A15 W3Si in Pm-3n, (110) surface
functional: DFT (r2SCAN)
surface energy: 2.66 J/m2

D03 LaMg3, (331) surface
functional: r2SCAN+rVV10
surface energy: 1.09 J/m2

Sc5O7 in C2/m, (10-1) surface
functional: r2SCAN+rVV10
surface energy: 1.19 J/m2

Ag2SiS3 in P21/c
functional: r2SCANh
calculated band gap: 2.51 eV

sodium calcium palladium silicide (NaCaPd2Si) in C2, No. 5
functional: DFT (LDA)
volume: 19.5 Å³/atom

Mg2SeS in R3m, No. 160
functional: r2SCAN+rVV10
density: 2.74 g/cm³
energy above competing phases: 51 meV/atom
cohesive energy: 3.89 eV/atom

AgGeSiP3 in Cc, No. 9
functional: hybrid DFT (HSE06)
calculated least direct gap: 0.88 eV
calculated band gap with spin-orbit coupling: 0.57 eV
density: 4.15 g/cm³
energy above competing phases: 32 meV/atom

scandium iron germanide (ScFeGe) in P-62m, No. 189
functional: DFT (r2SCAN)
density: 5.88 g/cm³
energy above competing phases: 21 meV/atom
cohesive energy: 4.76 eV/atom
states at Fermi level: 0.25 per eV per atom

Ti2TaC2 in C2/c, interstitial N
functional: DFT (r2SCAN)
binding energy of one added N atom: 3.85 eV
volume that one added N atom takes up: -1.4 Å³
change of the cell's net moment with one N atom added: 0.00 μB

yttrium digermanate (Y2Ge2O7) in C2/m, No. 12
functional: hybrid DFT (HSE06)
calculated band gap: 5.86 eV

LiZrGe in P4/nmm
functional: DFT (r2SCAN)
magnetic moment: 0.00 μB/atom

tin iridium sulfide (SnIrS) in P2_1/c, No. 14
functional: DFT (r2SCAN)
formation energy: -0.52 eV/atom

holmium cadmium germanide (Ho2CdGe2) in P4/mbm, No. 127, (110) surface
functional: DFT (r2SCAN)
surface energy: 1.26 J/m2

BeGeAs2 in I-42d
functional: a fit to the RPA's screening (on r2SCAN's bands)
inverse range of the screening: 1.23 Å⁻¹

titanium niobium carbide (TiNb5C5) in Cm, No. 8
functional: DFT (PBEsol)
bulk modulus: 255 GPa

cubic nickelous oxide
functional: r2SCAN+U
energy of a vacancy of O in a face: 4.76 eV

Sc4AsS2 in Cmcm, No. 63
functional: DFT (r2SCAN)
shear modulus: 50 GPa
Young's modulus: 129 GPa

MnPd4 in I4/m
functional: DFT (r2SCAN)
density: 10.69 g/cm³
energy above competing phases: 9 meV/atom
cohesive energy: 4.22 eV/atom
states at Fermi level: 0.97 per eV per atom

hafnium chromium silicide (HfCrSi) in Pnma, No. 62, (102) surface
functional: DFT (r2SCAN)
surface energy: 2.34 J/m2

HgInPTe in R3m, No. 160
functional: hybrid DFT (HSE06)
remark: without spin-orbit coupling
calculated band gap: 0.13 eV

bismuth ruthenium oxide pyrochlore
functional: DFT (r2SCAN)
bulk modulus: 189 GPa

La-Au-In compound LaAu2In4 in Pnma, No. 62, interstitial O atom
functional: DFT (r2SCAN)
binding energy of one added O atom: 2.78 eV
volume that one added O atom takes up: 14.8 Å³
change of the cell's net moment with one O atom added: 0.00 μB

Sr2CuSn6 in Amm2
functional: r2SCAN+rVV10
shear modulus: 30 GPa
Young's modulus: 75 GPa

potassium beryllium phosphide (KBe4P3) in P4/mmm, No. 123
functional: DFT (r2SCAN)
electronic permittivity by r2SCAN: 7.21